Q: What does r2SCAN+rVV10 give for K2Pb2USe6 (C2/m)?
A: The energy separation between the two highest valence bands is 0.33 eV.